Formula, System, Functional, Remark, Result
α-cristobalite SiO2(101) with 4.9 single silanols per nm², "N atom (in C4H11NSi; bonded to 2 C and Si; accepting an H bond from O) of the adsorbed product of the step O-SiMe2(NMe2)* + H → O-SiMe2(NMeCH2)* + H2 (earlier: SiMe2(NMe2)2 binds at O-H and loses NMe2 as HNMe2), coverage 0.61 per nm²", r2SCAN ΔSCF on r2SCAN+rVV10 geometries, "its lab check passed, but had no case like this; the product may have lower forms", binding energy E_b of the nitrogen 1s level with respect to the vacuum level of the surface without adsorbates (calibrated to one measured line) 404.75 eV
β-Si3N4(10-10) surface with 4.5 NH2 and 4.5 NH groups per nm², "surface N atom (bonded to 2 H and Si, and to Hf of the adsorbate; donating an H bond to N; level with the adsorbate-free surface's top heavy atom) beside the adsorbed product of the step N-H* + HfCl4 → N-HfCl3* + HCl, coverage 0.76 per nm²", r2SCAN ΔSCF on r2SCAN+rVV10 geometries, "its lab check passed, but had no case like this; the product may have lower forms", binding energy E_b of the nitrogen 1s level with respect to the vacuum level of the surface without adsorbates (calibrated to one measured line) 403.09 eV; E_B(N 1s) − E_B(substrate N 1s) 1.74 eV; ΔBE_initial(N 1s) vs. substrate peak 1.15 eV; N 1s final-state shift vs. the substrate line 0.59 eV